{"compound": "Hf2VS2Se4", "space_group": "P-3m1", "system": "under uniaxial strain of -1.6% in the [0001] direction", "method": "DFT-LDA", "near-Fermi-level density of states (DOS, window half-width ≈ 0.2 eV) [states/eV per atom]": 0.281, "spin polarisation in the vicinity of the Fermi level [%]": 63.37, "largest local magnetic moment (spin contribution) [Bohr magnetons]": 1.140}
{"compound": "nickel cobalt germanide (NiCo6Ge)", "space_group": "P-6m2", "system": "under biaxial strain of -1.5% in the (0001) plane", "method": "r2SCAN meta-GGA", "near-Fermi-level density of states (DOS, window half-width ≈ 0.2 eV) [states/eV per atom]": 0.815, "spin polarisation in the vicinity of the Fermi level [%]": -61.14, "largest local magnetic moment (spin contribution) [Bohr magnetons]": 1.807, "ΔE vs. the undeformed cell [meV per atom]": 7.188, "average in-plane stress (tensile positive) [GPa]": -6.942}
{"compound": "intermetallic YNi4Ga2Al", "space_group": "R-3m", "method": "MS-PBEl", "near-Fermi-level density of states (DOS, window half-width ≈ 0.2 eV) [states/eV per atom]": 0.450}
{"compound": "Ag2Au6GeSb", "space_group": "C2", "method": "r2SCAN meta-GGA", "near-Fermi-level density of states (DOS, window half-width ≈ 0.2 eV) [states/eV per atom]": 0.254}
{"compound": "intermetallic CaPt2AlSn", "space_group": "P4/nmm", "system": "under uniaxial strain of +2% in the [110] direction", "method": "DFT (PBEsol)", "near-Fermi-level density of states (DOS, window half-width ≈ 0.2 eV) [states/eV per atom]": 0.548, "ΔE vs. the undeformed cell [meV per atom]": 0.607, "axial stress under uniaxial loading (tensile positive) [GPa]": 0.548}
{"compound": "IrCu5", "space_group": "P4/mmm", "method": "r2SCAN meta-GGA", "near-Fermi-level density of states (DOS, window half-width ≈ 0.2 eV) [states/eV per atom]": 0.604}
{"compound": "Cr3Ge", "space_group": "Pm-3n", "system": "-4.5% biaxial strain in the (111) plane, other dimensions held", "method": "r2SCAN meta-GGA", "remark": "doubtful: the average over energy may be far from the value at the Fermi level itself, and can even change the other way", "near-Fermi-level density of states (DOS, window half-width ≈ 0.2 eV) [states/eV per atom]": 0.637}
{"compound": "Pb2SnHgS4", "space_group": "P2/m", "system": "on the lattice of Pb2SnHgSe4", "method": "DFT (PBEsol)", "near-Fermi-level density of states (DOS, window half-width ≈ 0.2 eV) [states/eV per atom]": 0.106}
{"compound": "intermetallic MnRu2Li", "space_group": "Fm-3m", "method": "DFT (PBEsol)", "remark": "not the ground state", "near-Fermi-level density of states (DOS, window half-width ≈ 0.2 eV) [states/eV per atom]": 1.160, "average band velocity magnitude at E_F [10⁵ m/s]": 2.514, "spin polarisation in the vicinity of the Fermi level [%]": 47.17, "G_VRH [GPa]": 71.13, "E_Hill [GPa]": 191.8, "elastic tensor component C11 [GPa]": 280.3}
{"compound": "molybdenum selenide (Mo2Se)", "space_group": "P-3m1", "method": "r²SCAN+rVV10", "near-Fermi-level density of states (DOS, window half-width ≈ 0.2 eV) [states/eV per atom]": 0.780}
{"compound": "Yb2AgAuIn4", "space_group": "Amm2", "system": "-1.5% uniaxial strain along [010]", "method": "r2SCAN meta-GGA", "remark": "doubtful: the average over energy may be far from the value at the Fermi level itself, and can even change the other way", "near-Fermi-level density of states (DOS, window half-width ≈ 0.2 eV) [states/eV per atom]": 1.987}
{"compound": "intermetallic MgCoIrSn", "space_group": "F-43m", "system": "under biaxial strain of -1.5% in the (110) plane", "method": "revTPSS", "near-Fermi-level density of states (DOS, window half-width ≈ 0.2 eV) [states/eV per atom]": 0.407, "average band velocity magnitude at E_F [10⁵ m/s]": 5.053, "spin polarisation in the vicinity of the Fermi level [%]": 45.93, "largest local magnetic moment (spin contribution) [Bohr magnetons]": 0.596}
{"compound": "intermetallic RuNi5", "space_group": "Amm2", "method": "DFT-LDA", "near-Fermi-level density of states (DOS, window half-width ≈ 0.2 eV) [states/eV per atom]": 1.832, "spin polarisation in the vicinity of the Fermi level [%]": -42.14, "largest local magnetic moment (spin contribution) [Bohr magnetons]": 0.692}
{"compound": "Mg2NiCu3", "space_group": "R-3m", "method": "r2SCAN meta-GGA", "near-Fermi-level density of states (DOS, window half-width ≈ 0.2 eV) [states/eV per atom]": 0.337}
{"compound": "intermetallic Ag9Cu", "space_group": "P4/m", "system": "under biaxial strain of -1.5% in the (100) plane", "method": "r2SCAN meta-GGA", "near-Fermi-level density of states (DOS, window half-width ≈ 0.2 eV) [states/eV per atom]": 0.259, "ΔE vs. the undeformed cell [meV per atom]": 2.653, "average in-plane stress (tensile positive) [GPa]": -1.694}
{"compound": "Ba3GeAlSn2", "space_group": "Imm2", "system": "-4.5% uniaxial strain along [100]", "method": "HSE06 hybrid DFT", "near-Fermi-level density of states (DOS, window half-width ≈ 0.2 eV) [states/eV per atom]": 0.472, "ΔE vs. the undeformed cell [meV per atom]": 14.61, "axial stress under uniaxial loading (tensile positive) [GPa]": -3.114}
{"compound": "intermetallic GdGa2", "space_group": "P6/mmm", "system": "[1-100] axis strained by +3%, remaining dimensions unchanged", "method": "DFT (PBEsol)", "near-Fermi-level density of states (DOS, window half-width ≈ 0.2 eV) [states/eV per atom]": 0.531, "average band velocity magnitude at E_F [10⁵ m/s]": 4.857, "spin polarisation in the vicinity of the Fermi level [%]": -22.99, "largest local magnetic moment (spin contribution) [Bohr magnetons]": 6.843, "ΔE vs. the undeformed cell [meV per atom]": 9.724, "axial stress under uniaxial loading (tensile positive) [GPa]": 4.938}
{"compound": "lanthanum oxide (LaO2)", "space_group": "Fm-3m", "method": "DFT-LDA", "near-Fermi-level density of states (DOS, window half-width ≈ 0.2 eV) [states/eV per atom]": 1.884, "average band velocity magnitude at E_F [10⁵ m/s]": 1.643}
{"compound": "tantalum titanium phosphide (TaTi3P4)", "space_group": "C2", "system": "at 16 GPa", "method": "BEEF-vdW", "near-Fermi-level density of states (DOS, window half-width ≈ 0.2 eV) [states/eV per atom]": 0.879}
{"compound": "AsO2", "space_group": "I41/amd", "method": "HSE06 hybrid DFT", "near-Fermi-level density of states (DOS, window half-width ≈ 0.2 eV) [states/eV per atom]": 0.209}
{"compound": "SbPTe3", "space_group": "C2/m", "method": "MS0", "near-Fermi-level density of states (DOS, window half-width ≈ 0.2 eV) [states/eV per atom]": 0.055}
{"compound": "intermetallic Co2Pd2Ni3", "space_group": "C2/m", "method": "LDA+SOC", "near-Fermi-level density of states (DOS, window half-width ≈ 0.2 eV) [states/eV per atom]": 1.130, "largest local magnetic moment (spin contribution) [Bohr magnetons]": 1.749, "maximum absolute local orbital moment [Bohr magnetons]": 0.079}
{"compound": "1T-zirconium(IV) telluride", "space_group": "P-3m1", "system": "+2.4% shear deformation between [11-20] and [1-100]", "method": "optPBE-vdW", "near-Fermi-level density of states (DOS, window half-width ≈ 0.2 eV) [states/eV per atom]": 0.304, "average band velocity magnitude at E_F [10⁵ m/s]": 4.057, "ΔE vs. the undeformed cell [meV per atom]": 1.637, "τ_shear [GPa]": 0.662}
{"compound": "intermetallic WCu8", "space_group": "I4/mmm", "system": "keeping the WNi8 lattice", "method": "BEEF-vdW", "near-Fermi-level density of states (DOS, window half-width ≈ 0.2 eV) [states/eV per atom]": 0.623}
{"compound": "intermetallic Ti5In3", "space_group": "Cmmm", "method": "DFT-LDA", "near-Fermi-level density of states (DOS, window half-width ≈ 0.2 eV) [states/eV per atom]": 1.200}
{"compound": "1T-niobium(IV) selenide", "space_group": "P-3m1", "system": "+3% shear deformation between [0001] and [11-20]", "method": "rev-vdW-DF2", "near-Fermi-level density of states (DOS, window half-width ≈ 0.2 eV) [states/eV per atom]": 0.581, "average band velocity magnitude at E_F [10⁵ m/s]": 4.803, "ΔE vs. the undeformed cell [meV per atom]": 1.204, "τ_shear [GPa]": 0.596}
{"compound": "strontium digallide (SrGa2)", "space_group": "P6/mmm", "system": "[1-100] axis strained by +4.5%, remaining dimensions unchanged", "method": "DFT (PBEsol)", "near-Fermi-level density of states (DOS, window half-width ≈ 0.2 eV) [states/eV per atom]": 0.490, "average band velocity magnitude at E_F [10⁵ m/s]": 5.126, "axial stress under uniaxial loading (tensile positive) [GPa]": 4.704}
{"compound": "La4AsSe3", "space_group": "R-3m", "method": "OFR2", "remark": "doubtful: the k-mesh, or the interpolation on it, may be too coarse", "near-Fermi-level density of states (DOS, window half-width ≈ 0.2 eV) [states/eV per atom]": 0.494}
{"compound": "neptunium iridium silicide (NpIr2Si2)", "space_group": "P4/nmm", "system": "under uniaxial strain of +1.5% in the [001] direction", "method": "vdW-DF-cx", "remark": "not the ground state", "near-Fermi-level density of states (DOS, window half-width ≈ 0.2 eV) [states/eV per atom]": 1.746, "spin polarisation in the vicinity of the Fermi level [%]": 72.04, "largest local magnetic moment (spin contribution) [Bohr magnetons]": 3.378}
{"compound": "chromium gallium carbide MAX phase", "method": "HSE06 hybrid DFT", "near-Fermi-level density of states (DOS, window half-width ≈ 0.2 eV) [states/eV per atom]": 0.282, "G_VRH [GPa]": 157.2, "E_Hill [GPa]": 383.1, "elastic tensor component C11 [GPa]": 428.0, "elastic tensor component C12 [GPa]": 117.0, "elastic tensor component C13 [GPa]": 138.9}
{"compound": "intermetallic Y3CoAg2", "space_group": "P4/mmm", "method": "r²SCAN+SOC", "near-Fermi-level density of states (DOS, window half-width ≈ 0.2 eV) [states/eV per atom]": 0.628, "largest local magnetic moment (spin contribution) [Bohr magnetons]": 1.526, "maximum absolute local orbital moment [Bohr magnetons]": 0.056}
{"compound": "TaRhNi4", "space_group": "F-43m", "method": "HSE06 hybrid DFT", "near-Fermi-level density of states (DOS, window half-width ≈ 0.2 eV) [states/eV per atom]": 0.614, "G_VRH [GPa]": 112.3, "E_Hill [GPa]": 294.1, "elastic tensor component C11 [GPa]": 409.1, "elastic tensor component C12 [GPa]": 180.9, "elastic tensor component C44 [GPa]": 111.2}